Computed values

1. a-C–H (95 at.% C and 5 at.% H, mass density 3.389 g cm⁻³): r2SCAN+rVV10 (remark: a learned potential made the glass; the glass is under strong stress; this method failed its lab check; its conductivities tend to be low) κAF(300 K) 2.62 W/m-K, thermal diffusivity (300 K) 1.33 mm²/s
2. a-Ge₃₁S₃₆Te₃₃: r2SCAN+rVV10 (remark: a learned potential made the glass; this method failed its lab check; its conductivities tend to be low) κAF(300 K) 0.144 W/m-K, thermal diffusivity (300 K) 0.116 mm²/s
3. a-Sn₀.₇Si₀.₁₆Zn₀.₁₄O₁.₈₆: r2SCAN+rVV10 (remark: a learned potential made the glass; this method failed its lab check; its conductivities tend to be low) κAF(300 K) 0.725 W/m-K, thermal diffusivity (300 K) 0.304 mm²/s
4. a-Zr₀.₄₉Hf₀.₂₈Ta₀.₂₃O₂.₁₁₅: r2SCAN+rVV10 (remark: a learned potential made the glass; this method failed its lab check; its conductivities tend to be low) κAF(300 K) 0.869 W/m-K, thermal diffusivity (300 K) 0.345 mm²/s
5. a-Si₂₆Te₇₄: r2SCAN+rVV10 (remark: a learned potential made the glass; this method failed its lab check; its conductivities tend to be low) κAF(300 K) 0.118 W/m-K, thermal diffusivity (300 K) 0.109 mm²/s
6. a-Nb₀.₇₁Te₀.₂₉O₂.₃₅₅: r2SCAN+rVV10 (remark: a learned potential made the glass; this method failed its lab check; its conductivities tend to be low) κAF(300 K) 0.658 W/m-K, thermal diffusivity (300 K) 0.319 mm²/s
7. a-B₀.₄₉N₀.₂₇Si₀.₁₈C₀.₀₆ (mass density 2.467 g cm⁻³): r2SCAN+rVV10 (remark: a learned potential made the glass; this method failed its lab check; its conductivities tend to be low) κAF(300 K) 1.20 W/m-K, thermal diffusivity (300 K) 0.559 mm²/s
8. a-Ti₀.₈₈Pb₀.₁₂O₁.₈₈: r2SCAN+rVV10 (remark: a learned potential made the glass; this method failed its lab check; its conductivities tend to be low) κAF(300 K) 1.02 W/m-K, thermal diffusivity (300 K) 0.403 mm²/s
9. a-Al₀.₆Ba₀.₄O₁.₃: r2SCAN+rVV10 (remark: a learned potential made the glass; this method failed its lab check; its conductivities tend to be low) κAF(300 K) 0.647 W/m-K, thermal diffusivity (300 K) 0.342 mm²/s
10. a-Si₀.₄₂Al₀.₂₃Ba₀.₂₃Sr₀.₁₂OxNy (N/(N+O) = 0.44): r2SCAN+rVV10 (remark: a learned potential made the glass; this method failed its lab check; its conductivities tend to be low) κAF(300 K) 0.639 W/m-K, thermal diffusivity (300 K) 0.339 mm²/s
11. a-Hf₀.₄₈La₀.₂₉Al₀.₂₃O₁.₇₄: r2SCAN+rVV10 (remark: a learned potential made the glass; this method failed its lab check; its conductivities tend to be low) κAF(300 K) 0.752 W/m-K, thermal diffusivity (300 K) 0.321 mm²/s
12. a-C-H (20 at.% H, balance C, mass density 2.310 g cm⁻³): r2SCAN+rVV10 (remark: a learned potential made the glass; this method failed its lab check; its conductivities tend to be low) κAF(300 K) 1.54 W/m-K, thermal diffusivity (300 K) 0.839 mm²/s
13. a-Si–B–H (62 at.% Si, 16 at.% B and 22 at.% H, mass density 1.981 g cm⁻³): r2SCAN+rVV10 (remark: a learned potential made the glass; this method failed its lab check; its conductivities tend to be low) κAF(300 K) 0.560 W/m-K, thermal diffusivity (300 K) 0.326 mm²/s
14. amorphous C86H14 at 2.165 g/cm³: r2SCAN+rVV10 (remark: a learned potential made the glass; this method failed its lab check; its conductivities tend to be low) κAF(300 K) 1.57 W/m-K, thermal diffusivity (300 K) 0.899 mm²/s
15. amorphous Si29Ge23S24Se24: r2SCAN+rVV10 (remark: a learned potential made the glass; this method failed its lab check; its conductivities tend to be low) κAF(300 K) 0.214 W/m-K, thermal diffusivity (300 K) 0.153 mm²/s
16. a-Ge₂₉Sb₁₆Si₂₄Te₃₁: r2SCAN+rVV10 (remark: a learned potential made the glass; this method failed its lab check; its conductivities tend to be low) κAF(300 K) 0.165 W/m-K, thermal diffusivity (300 K) 0.124 mm²/s
17. a-Hf₀.₃₉Zr₀.₃₆La₀.₂₅OxNy (N/(N+O) = 0.4): r2SCAN+rVV10 (remark: a learned potential made the glass; this method failed its lab check; its conductivities tend to be low) κAF(300 K) 0.775 W/m-K, thermal diffusivity (300 K) 0.342 mm²/s
18. amorphous Ge17Se48Te35: r2SCAN+rVV10 (remark: a learned potential made the glass; this method failed its lab check; its conductivities tend to be low) κAF(300 K) 0.128 W/m-K, thermal diffusivity (300 K) 0.106 mm²/s
19. a-La₀.₅₁Al₀.₃₄Zr₀.₁₅OxNy (N/(N+O) = 0.16): r2SCAN+rVV10 (remark: a learned potential made the glass; this method failed its lab check; its conductivities tend to be low) κAF(300 K) 0.741 W/m-K, thermal diffusivity (300 K) 0.349 mm²/s
20. a-Sn₀.₆₇Zn₀.₃₃O₁.₆₇: r2SCAN+rVV10 (remark: a learned potential made the glass; this method failed its lab check; its conductivities tend to be low) κAF(300 K) 0.792 W/m-K, thermal diffusivity (300 K) 0.314 mm²/s
21. amorphous Sb32Ge13Te55: r2SCAN+rVV10 (remark: a learned potential made the glass; this method failed its lab check; its conductivities tend to be low) κAF(300 K) 0.155 W/m-K, thermal diffusivity (300 K) 0.131 mm²/s
22. a-As₂₀Ge₄₁Sb₈Te₃₁: r2SCAN+rVV10 (remark: a learned potential made the glass; this method failed its lab check; its conductivities tend to be low) κAF(300 K) 0.172 W/m-K, thermal diffusivity (300 K) 0.125 mm²/s
23. a-As₂₈Ge₄₁Te₃₁: r2SCAN+rVV10 (remark: a learned potential made the glass; this method failed its lab check; its conductivities tend to be low) κAF(300 K) 0.180 W/m-K, thermal diffusivity (300 K) 0.127 mm²/s
24. a-Zr₀.₉₂La₀.₀₈OxNy (N/(N+O) = 0.12): r2SCAN+rVV10 (remark: a learned potential made the glass; this method failed its lab check; its conductivities tend to be low) κAF(300 K) 0.998 W/m-K, thermal diffusivity (300 K) 0.403 mm²/s